Computed values

[r²SCAN+rVV10] bare W(110), surface W atom (bonded to 10 W, and to 2 C of the adsorbate; 0.1 Å above the adsorbate-free surface's top heavy atom; one of 2 alike) beside intact adsorbed Pt(MeCp)Me3, coverage 0.88 per nm² (remark: partly dissociated, with a bond stretched by over 18%; at best metastable, as a reacted form is lower): shortest bond length W-W = 2.73 Å, longest bond length W-W = 3.22 Å, shortest bond length W-C (to the adsorbate) = 2.25 Å, longest bond length W-C (to the adsorbate) = 2.63 Å
[DD-r²SCAN] beta-Si3N4, (V_N + C_N) complex, N sites with 3 Si ligands, mean bond length 1.74 Å, and 3 Si ligands, mean bond length 1.74 Å, net spin moment 1 μB when the charge is -1 and 0 μB when it is -2, metastable geometry at charge -1 (remark: the pair isn't bound at some charges; such values missed their lab check): emission width at 0 K (electron capture at charge -1) = 0.56 eV, emission width at 0 K (hole capture at charge -2) = 0.57 eV
[r²SCAN+rVV10] pristine Mo(110) slab, band of the symmetric stretch of H bonded to Mo and Si (mixed with the antisymmetric stretch of H bonded to Mo and Si; 2 modes per cell) at the reacting site before the step Cl* + SiH3* → SiH3Cl (earlier: SiH3Cl dissociates at its bond to Cl), slab model with a cell area of 1.1 nm² (remark: such values missed their lab check in r2SCAN+rVV10): harmonic wavenumber of the band's lowest mode = 1526 cm-1, harmonic wavenumber of the band's highest mode = 1541 cm-1
[RPBE//rev-vdW-DF2] reaction NiCp(NO)* → Ni(Cp)* + NO* on Ni/Si-terminated NiSi(111) precovered with 2.6 N(CH3)2 per nm², periodic surface cell of 1.16 square nanometres (remark: the layer rearranges into a higher form than its reference, and a lower one may exist; an adsorbed state may be short-lived; the reactant is unbound in this method, so this means little): activation barrier from the adsorbed reactant = 0.69 eV
[PBEsol on HSE06 geometries] HfO2 (space group Pca21), Ti on Hf's site, charge +2, spin 1, about C1 symmetry, nucleus: Ti with 7 O at 1.91 to 2.25 Å, part of the defect, 2.25 Å from the atom with the most spin (remark: transition-metal guests' couplings missed their lab check; a lower, rearranged state exists; much of the isotropic part may be the PAW potential's error; the electron may be partly the host's own; the orbital term is left out, and may be large): isotropic ⁴⁷Ti hyperfine coupling a = 2.56 MHz
[transition-state theory on HSE06-D3(BJ)//r²SCAN+rVV10] clean GaP(001)-2×4 with mixed dimers, reaction PH2C(CH3)3(g) → PHC(CH3)3* + H* (dissociative adsorption; PHC(CH3)3 goes to the Ga atom and H to the P atom) at the two atoms of one dimer (bare Ga and bare P), 2.36 nm² cell (remark: r2SCAN+rVV10 missed its lab check on barriers): log10 of the rate constant of crossing the barrier in s⁻¹ (from the adsorbed state, 400 °C) = 5.2, log10 of the rate constant of crossing the barrier in s⁻¹ (from the adsorbed state, 550 °C) = 6.7, log10 of the rate constant of crossing the barrier in s⁻¹ (from the adsorbed state, 700 °C) = 7.6
[r²SCAN on HSE06 geometries] β-Ga2O3, (Ca_Ga + Al_Ga) complex, charge +1, spin 1, on the Ga site with 6 O at a mean 2.00 Å and the Ga site with 6 O at a mean 2.00 Å, about C1 symmetry, nucleus: Ga with 4 O at 1.80 to 1.90 Å, 1.9 Å from the atom with the most spin: quadrupole coupling eQVzz/h of ⁶⁹Ga = 31.1 MHz, net spin on the atom (in its Voronoi cell) = -0.006 electrons
[PBEsol ΔSCF on r²SCAN+rVV10 geometries] clean MgO(100), surface Mg atom (bonded to 3 O, and to F of the adsorbate; 0.6 Å above the adsorbate-free surface's top heavy atom) beside reacted XeF2 (split into Xe (with no bond to the surface) and 2 × F (on Mg)), coverage = 0.71/nm2 (remark: its lab check passed, but had no case like this; other products may be lower): core-level Mg 2p3/2 binding-energy shift (relative to the substrate's own line) = 1.21 eV
[HSE06 on r²SCAN geometries] cubic SrTiO3 (Pm-3m) with Sn on 12.5% of the Ti sites (2.1×10²¹ cm⁻³), periodic array of neutral dopants, at the undoped r2SCAN lattice, no spin-orbit coupling (remark: this method missed its lab check; forms that distort the whole host were lower): computed change in the band gap on doping (between the host-like band edges) = 0.141 eV
[LAK with a full core hole on r²SCAN geometries] indium gallium oxide (amorphous, 1 In per 2 Ga), O atom (neighbours Ga at 1.86 Å (which has 4 O), Ga at 1.95 Å (5 O), In at 2.13 Å (6 O)), quenched structure 3, no defects, broadening of 1 eV, energy axis shifted so the ZnO peak matches experiment (remark: not checked against measurements; a learned potential made the glass): peak cross-section of the O K-edge absorption (1st of 5 peaks) = 1.06 Mb, peak cross-section of the O K-edge absorption (2nd of 5 peaks) = 0.61 Mb, peak cross-section of the O K-edge absorption (3rd of 5 peaks) = 0.80 Mb, peak cross-section of the O K-edge absorption (4th of 5 peaks) = 0.45 Mb, peak cross-section of the O K-edge absorption (5th of 5 peaks) = 0.46 Mb
[harmonic transition-state theory on r²SCAN+rVV10//rev-vdW-DF2] the reaction Rh(CH2CHCH2)(CO)2* → Rh(CH2CHCH)(CO)2* + H* on Rh(111) precovered with 9.9 H per nm², 1.01 nm² cell (remark: the same calculation in rev-vdW-DF2 missed its lab check on clean surfaces' barriers; the barrier may be too high, as the path starts above the reactants' lowest state; the slab's lower magnetic state isn't used; may be too fast, as any rise to the separated fragments isn't counted): log10 of the forward rate constant in s⁻¹ (200 °C) = 2.2, log10 of the forward rate constant in s⁻¹ (300 °C) = 3.8, log10 of the forward rate constant in s⁻¹ (400 °C) = 5.0, log10 of the reaction probability per collision from the gas (300 °C, if the layer doesn't block it) = 0.0
[transition-state theory on rev-vdW-DF2//r²SCAN+rVV10] α-cristobalite SiO2(101) with a single-silanol surface concentration of 4.9 × 10¹⁴ cm⁻², reaction O-H* + SnI4 → O-SnI3* + HI (first ligand exchange), computational cell spanning 1.63 nm^2 (remark: r2SCAN+rVV10 missed its lab check on barriers): log10 of the rate constant of crossing the barrier in s⁻¹ (from the adsorbed state, 300 °C) = 2.4, log10 of the rate constant of crossing the barrier in s⁻¹ (from the adsorbed state, 400 °C) = 3.7
[ωB97X-D3(BJ)] gas-phase protolysis WH2Cp2 + CH3CH2OH → WH2(CH3CH2O)Cp + CpH: activation entropy at 298 K and 1 bar (from separated reactants, singlet path) = -176.9 J/(mol K), zero-point contribution to the activation enthalpy (from separated reactants, singlet path) = -7.3 kJ/mol
[HISS] nitrogen vacancy with an added fluorine atom near the interface of Si3N4 deposited on the polar faces of GaN, 5.1 Å deep in a-Si3N4 on Ga-face GaN (0001), interface 1 (remark: one site in one model; includes a wider rearrangement of the stack; the same calculation in HSE06 missed its lab check): transition level above valence band of GaN (+2/0) = 3.49 eV
[HSE06] V_Ga close to the coherent Al0.25Ga0.75N/GaN(0001) heterointerface, Al0.25Ga0.75N strained to GaN, interface 2: N-polar GaN(000-1) in contact with Al0.25Ga0.75N, site 1.0 Å into Al0.25Ga0.75N with 4 N neighbours (remark: one site in one model; this method missed its lab check): isotropic N-14 hyperfine coupling of the atom with the most spin (charge state -1) = 17.2 MHz
[ωB97M-V/SMD//B3LYP-D4 with no outer waters] [Mo(C2H5O7P2)(OH)(H2O)3]⁻ in aqueous solution, octahedral, quartet, ligand bound by 2 phosphoryl O, protonated at alcohol O and phosphoryl O; ligand, in any protonation state: 1-hydroxyethane-1,1-diphosphonate: lowest Wiberg bond order from Mo to the ligand's phosphoryl O = 0.47, highest Wiberg bond order from Mo to the ligand's phosphoryl O = 0.51, Wiberg bond order from Mo to hydroxide = 0.53, lowest Wiberg bond order from Mo to water = 0.29, highest Wiberg bond order from Mo to water = 0.31
[LDA] layered hexagonal AlN alloyed with Mg and Hf (8.33% and 8.33% of the cation sublattice, respectively), flat layers imposed, epitaxially strained to the (0001) plane of the wurtzite phase at +1% biaxial strain, single Al40Mg4Hf4N48 SQS (remark: not checked against measurements): energy relative to the wurtzite film = 223.2 meV per formula unit
[LAK on r²SCAN geometries] amorphous In-Ga-Zn-O (In:Ga:Zn = 5:1:3), In atom (bonded to 5 O; 3.68 Å from the defect) at an O vacancy (charge 0; the missing O was bonded to 1 In, 1 Ga and 1 Zn; nearest metals Ga at 1.4 Å, Zn at 1.6 Å, In at 2.1 Å, Zn at 3.3 Å and Zn at 3.4 Å) (remark: such values missed their lab check, which had only other elements; a learned potential made the glass; the sign means little, as η is near 1): quadrupole coupling C_Q of ¹¹⁵In = -327 MHz
[PBEsol on HSE06 geometries] alpha-quartz GeO2, (Y_Ge + F_O) complex, charge +1, spin 1/2, about C1 symmetry, nucleus: Ge with 4 O at 1.73 to 1.80 Å, 1.8 Å from the atom with the most spin: quadrupole coupling eQVzz/h of ⁷³Ge = -15.5 MHz, net spin on the atom (in its Voronoi cell) = -0.008 electrons
[PBE0-D3(BJ)/SMD//B3LYP-D4] OH⁻ attack cleaving the Si–O bond of Si(CH3)2–O in the cyclic cluster Si(CH3)2O(SiH2O) modelling a low-k organosilicate, in aqueous solution, 3 extra explicit H2O, [etchant] = 1 M, direct route, no adduct (remark: this method missed its lab check): Gibbs energy of the reactant complex relative to the separated reactants (25 °C) = 33.4 kJ/mol, Gibbs energy of the transition state relative to the separated reactants (Si-O forms, Si-O breaks and H transfer, 25 °C) = 40.1 kJ/mol, Gibbs energy of the product complex relative to the separated reactants (25 °C) = -98.0 kJ/mol
[B3LYP-D4/C-PCM] TS1 (aqueous Si–N cleavage by H2PO4⁻, Si(CH3)2(NH2)-NHSiH3 cluster model of SiCN), 3 further explicit waters, etchant at 1 mol/L, associative path; at this point: Si-O forms: Si-N distance (bond to the leaving group) = 1.713 Å, magnitude of the imaginary frequency = 47 cm-1, Si-O distance (forming bond) = 2.669 Å, angle between the forming bond and the bond to the leaving group = 81 degrees
[optB86b-vdW on r²SCAN geometries] PtAl2 (space group Fm-3m, No. 225), vacancy-mediated bismuth diffusion, replacing aluminum, with an aluminum-site vacancy as its partner (remark: not checked against measurements; activation energies built on it missed their lab check): migration barrier (in all three dimensions) = 0.95 eV, top of the highest hop in which the guest moves (above the lowest guest-vacancy pair) = 0.78 eV
[r2SCAN] unsaturated Si bond with three Si back-bonds near the SiO2/Si0.75Ge0.25(001) interface, Si0.75Ge0.25 being strained to Si, 0.8 Å into the Si0.75Ge0.25 from interface 2, total charge +1, reaction: Si-H → bare Si + H on a nearby anion (remark: one path at one site in one model; only H's modes are counted, with one too many at the saddle; the same calculation in HSE06 missed its lab check): zero-point correction to the forward barrier (with hydrogen) = 0.000 eV, zero-point correction to the forward barrier (with deuterium) = 0.000 eV, zero-point correction to the reverse barrier (with hydrogen) = -0.062 eV, zero-point correction to the reverse barrier (with deuterium) = -0.044 eV, zero-point correction to the reaction energy (with hydrogen) = 0.062 eV, zero-point correction to the reaction energy (with deuterium) = 0.044 eV
[optB88-vdW//rev-vdW-DF2] the reaction RuF5* → RuF4* + F* on Al-terminated RuAl(100) precovered with 4.7 C2H5 per nm², 1.07 nm² cell (remark: the same calculation in rev-vdW-DF2 missed its lab check on clean surfaces' barriers; the layer rearranges into a higher form than its reference, and a lower one may exist): energy of the transition state relative to the gas-phase reactant = -7.30 eV, energy of the transition state less that on the clean surface, both relative to the gas = 1.27 eV